Compound; Method; Remark; Thermochemical threshold at 0 K [eV]
gas-phase dissociative ionization e⁻ + YCl2(OMe) → YCl2 + OCH3⁺ (rearranged) + 2 e⁻; r2SCAN-D4//ωB97X-D3(BJ); not checked against measurements; 12.30